Calculated properties

MnCoNiGa (F-43m) / r²SCAN / shear modulus μ 96 GPa / Young's modulus E 244 GPa